Simulation summary

With r2SCAN, we obtain for Cu2SSe3 (space group Pm) an enthalpy of formation of -0.13 eV atom⁻¹.
With r2SCAN, we obtain for Ca4O6Pt (space group R-3c) a density-of-states mass of conduction electrons of 6.0 mₑ, a conduction band effective density of states Nc at 300 K of 3.7e+20 per cm³, an energy distance from the lowest conduction band to the next of 0.00 eV, an effective mass (holes) of 4.2 mₑ, a density-of-states mass md* for holes of 9.3 mₑ and a Nv at 300 K of 7.1e+20 per cm³.
With r2SCAN, we obtain for CuGdIr (space group Imma) a real relative permittivity (n² − k²) at 633 nm of 0.45 and an imaginary dielectric function ε2(633 nm) of 26.
With r2SCAN+rVV10, we obtain for BaSiAs2 (space group I-42d) an elastic stiffness constant C11 of 111 GPa, an elastic stiffness constant C12 of 49.2 GPa, an elastic stiffness constant C13 of 30.4 GPa, an elastic stiffness constant C33 of 55.8 GPa, an elastic stiffness constant C44 of 25.1 GPa and an elastic stiffness constant C66 of 33.9 GPa.